First-principles data

substrate-free film of 7 cation layers cut parallel to (0001) from a wurtzite-type ZnO crystal (P63mc), 2×2 cell, with 2 × (OH⁻ added on the positive face and H⁺ added on the negative face), doped with 1 In for Zn and 1 N for O per 36 Å² cell, dopants in the outermost cation layer at the polarization's negative face | PBEsol on r2SCAN+rVV10 geometries (remark: not checked against measurements; sensitive to the arrangement of H) | ΔE_vac(doped) − ΔE_vac(undoped) with ΔE_vac taken as positive minus negative polar face -0.36 eV
substrate-free film of 7 cation layers cut parallel to (0001) from a wurtzite-type ZnO crystal (P63mc), 2×2 cell of 36 Å², terminated by 2 OH⁻ (positive face) and 2 H⁺ (negative face), with 1 Zn replaced by Ca in the middle layers | r2SCAN+rVV10 (remark: not checked against measurements; sensitive to the arrangement of H; its sign can depend on which middle layer the dopants took) | ΔE_vac(doped) − ΔE_vac(undoped) with ΔE_vac taken as positive minus negative polar face -0.19 eV
polar o-phase (Pca21) HfO2 (001) film with 6 layers of metal ions and vacuum on both sides, c as the polar axis, (1×2) cell, adsorbates: 2 OH⁻ (positive face) and 2 H⁺ (negative face), defects per 52 Å² cell: 2 Sm_Hf and 1 V_O, dopant site: outermost cation layer at the negative polar face | r2SCAN+rVV10 (remark: not checked against measurements; sensitive to the arrangement of H) | ΔE_vac(doped) − ΔE_vac(undoped) with ΔE_vac taken as positive minus negative polar face -0.78 eV
a free-standing (100) film of 6 cation layers cut from polar orthorhombic (Pca21) Hf0.5Zr0.5O2, polar axis c, Hf and Zr in alternate planes, 1×2 cell, bare, doped with 1 Ba for Hf and 1 O vacancy per 51 Å² cell, dopants in the middle layers | r2SCAN on r2SCAN+rVV10 geometries (remark: not checked against measurements; its sign can depend on which middle layer the dopants took) | doping-induced change in the vacuum-level step (face with the higher undoped vacuum level minus face with the lower) -0.86 eV